* LiSrAlF6 (LiSAF): r2SCAN net spin moment 0.00 Bohr magnetons per atom